Computed values

crystal  system  functional  remark  ¹⁷O QCC (C_Q) [MHz]
non-crystalline InGaZnO₄ formed by cooling at 270 kelvin per picosecond  O atom (bonded to 1 In and 2 Ga; to 2 In and 2 Ga without the defect; 3.79 Å from the defect) at interstitial H (charge -1; as a hydroxyl; nearest metals Ga at 2.2 Å, In at 2.6 Å, In at 2.6 Å, Zn at 2.9 Å and In at 3.4 Å)  HSE06 on r2SCAN geometries  such values missed their lab check; a learned potential made the glass; it may ionize in a larger cell; metals trap two of the electrons, and in HSE06 such forms are almost never as stable as charge +1  4.90
amorphous In-Ga oxide (In:Ga = 1:1)  O atom (bonded to 3 Ga; 2.88 Å from the defect) at an O vacancy (charge 0; the missing O was bonded to 1 In and 2 Ga; nearest metals Ga at 1.7 Å, Ga at 1.7 Å, In at 2.5 Å, In at 2.9 Å and Ga at 3.2 Å)  HSE06 on r2SCAN geometries  such values missed their lab check; a learned potential made the glass  4.81